First-principles data

InGaZnO4 (R3m) containing 1.4×10²¹ cm⁻³ of Pb_Zn defects (11.1% of Zn sites), crystal with Ga and Zn in separate layers, periodic array of neutral dopants, at the undoped r2SCAN lattice, no spin-orbit coupling
functional: LAK on r²SCAN geometries
remark: not checked against measurements
calculated mean position of the Pb s gap level above E_VBM: 1.28 eV
calculated onset of the Pb s impurity band in the band gap, measured from the valence band top: 1.09 eV
calculated Pb s in-gap band maximum above the valence-band maximum: 1.35 eV
occupation of the in-gap Pb s state: 100 %
lead share of the lead s level in the band gap: 28 %

bare (110)-oriented Mo, band of the antisymmetric deformation of CH3 bonded to In and Mo (the higher in wavenumber of 2 such; one mode per cell) at the reacting site after the step InMe3 → InMe2* + Me*, 1.1 nm² cell
functional: DFT-PBEsol
remark: such values missed their lab check in r2SCAN+rVV10; the product may have lower forms
wave number (harmonic): 1353 cm^-1